The boron 1s core state in cubic scandium dodecaboride (reference: ZrB2, in space group 191) was studied in r²SCAN, where its core-level binding energy referenced to the Fermi level equals 187.01 eV, its binding energy shift ΔE_B equals -0.89 eV, its initial-state core-level shift equals -1.01 eV and its final-state part of the XPS binding energy shift equals 0.11 eV. Within r²SCAN, the palladium 3d core state in Sc6Pd5Al (space group #65) (reference: palladium, in space group 225) is found to have a core-level binding energy referenced to the Fermi level of 336.70 eV, a binding energy shift ΔE_B of 1.62 eV, an initial-state core-level shift of 1.08 eV and a final-state part of the XPS binding energy shift of 0.54 eV.